Computed values

CdMgS2 (space group Pmn21) by HSEsol → calculated smallest direct gap 2.897 eV
Ir2PtNi (space group I-4m2), +0.75% biaxial strain in the (001) plane by HSE → density of states within about 0.2 eV of the Fermi energy 0.854 states/eV per atom, Fermi velocity averaged over the Fermi surface 4.487 10⁵ m/s, E(ε) − E(0) 2.538 meV/atom, average in-plane stress (tensile positive) 3.800 GPa
BiCsTe2 (space group R3m) by LDA → calculated bandgap 0.92 eV
W2TaMo2N5 (space group P3m1) by LDA → density of states within about 0.2 eV of the Fermi energy 0.426 states/eV per atom